Formula & Symmetry & Case & Theory & Lattice constant a [Å] & Lattice constant b [Å] & Lattice constant c [Å] & Density [g/cm³] & Mean distance to the nearest neighbour [Å] & Shortest distance from Ti to its first shell of neighbours [Å] \\
\hline
ordered Hf₀.₅Ti₀.₅S₂ & Cmmm, orthorhombic & +1.5% (001) biaxial strain & DFT-PBE & 8.572 & 8.647 & 3.530 & 4.500 & 2.451 & 2.406 \\